DFT-PBE predicts that Au substituting for Pt (site 2 of 4) in TiPtSi2 (Pm) (1 in 8) (remark: doubtful: it includes the strain energy of another functional's geometry) has a substitution energy of 1.31 eV.

DFT (LDA) predicts that Cl substituting for Br in RbSn2AsBr2 (P-6m2) (1 in 8) (remark: doubtful: it includes the strain energy of another functional's geometry) has a substitution energy of -0.19 eV.

PET-OMat-S (machine-learned potential) predicts that Hg substituting for In (site 2 of 3) in TlIn3N4 (P3m1) (1 in 12) has a substitution energy of 3.02 eV.

DFT-PBEsol gives a Nb dopant on a Ti site (NbTi) in Ta2TiC3 (I4/mmm, No. 139) (1/5 substitution) a substitution energy of 0.76 eV.

DFT-r2SCAN predicts that a Zr dopant on a Hf site (ZrHf) in HfTiS4 (Cmmm, No. 65) (1/4 substitution) has a substitution energy of 0.08 eV.

DFT-PBEsol predicts that a Ge dopant on a Sb site (GeSb) (4-fold site) in clinocervantite (diantimony tetroxide) (1/12 substitution) has a substitution energy of 1.10 eV.

DFT-r2SCAN gives an Ag dopant on a Ni site (AgNi) in CrB-type nickel monoboride (1/12 substitution) a substitution energy of 3.28 eV.

DFT-r2SCAN predicts that an As dopant on a S site (AsS) (site 1 of 3) in Cd4ZnS3Se2 (Cm, No. 8) (1/9 substitution) has a substitution energy of 2.48 eV.

SevenNet-0 (machine-learned potential) predicts that B substituting for Si (site 3 of 9) in GeSi9 (Cm) (1 in 27) has a substitution energy of 0.81 eV.

DFT-PBEsol gives a P dopant on a C site (PC) (3-fold site) in SnSi2CGe2 (P1, No. 1) (1/6 substitution) a substitution energy of -2.47 eV.

PET-OMAD-S (machine-learned potential) gives As substituting for Se (next to 3 Ti) in TiPtSe4 (P-3m1) (1 in 16) (remark: doubtful: it includes the strain energy of another functional's geometry) a substitution energy of 1.31 eV.

DFT (LDA) gives a Ga dopant on a Ge site (GaGe) (next to 1 C) in Ge2SiC (P3m1, No. 156) (1/18 substitution) a substitution energy of -0.12 eV.

revPBE predicts that a Pb dopant on a Li site (PbLi) in Pd3Li (Pm-3m, No. 221) (1/8 substitution) (remark: doubtful: it includes the strain energy of another functional's geometry) has a substitution energy of 0.45 eV.

DFT-PBEsol predicts that S substituting for N (site 2 of 2) in beta-Si3N4 (P63/m) (1 in 24) (remark: doubtful: it includes the strain energy of another functional's geometry) has a substitution energy of 5.53 eV.

DFT-PBEsol gives V substituting for Mn in RbMnSb (P4/nmm) (under -1.5% of biaxial strain in the (001) plane (on the ordered crystal's own axes), 1 in 8) a substitution energy of 0.51 eV.

PET-OMat-S (machine-learned potential) gives Sb substituting for Sn in TiSn2Se6 (P-3m1) (1 in 8) (remark: doubtful: it includes the strain energy of another functional's geometry) a substitution energy of 0.58 eV.

r2SCAN+SOC predicts that a Ge dopant on a P site (GeP) in Al4N3P (P3m1, No. 156) (1/4 substitution) has a substitution energy of 1.80 eV.

DFT-PBE gives a La dopant on a Sr site (LaSr) in Sr2HfZrO6 (I4/m, No. 87) (1/8 substitution) a substitution energy of 0.63 eV.

DFT-PBEsol predicts that a Sb dopant on a Ta site (SbTa) in TiTaNb2N4 (P3m1, No. 156) (1/4 substitution) has a substitution energy of 6.26 eV.

DFT-r2SCAN gives C substituting for N (next to 1 Hf, 1 Ti and 4 Zr) in HfZr2Ti2N5 (Cm) (1 in 15) a substitution energy of 1.60 eV.

SCAN gives a Sb dopant on a Ge site (SbGe) in GeSi3C3Sn (P3m1, No. 156) (1/4 substitution) (remark: doubtful: it includes the strain energy of another functional's geometry) a substitution energy of 1.65 eV.

SevenNet-l3i5 (machine-learned potential) predicts that Te substituting for Se in zinc-blende BeSe (F-43m) (1 in 27) has a substitution energy of 1.01 eV.

RPBE gives a W dopant on a Re site (WRe) in cubic rhenium trioxide (1/8 substitution) (remark: doubtful) a substitution energy of -2.11 eV.

revPBE predicts that As substituting for Si (next to 2 Mo, 5 Si and 3 W) in WMoSi4 (P21/m) (1 in 16) (remark: doubtful: it includes the strain energy of another functional's geometry) has a substitution energy of 1.16 eV.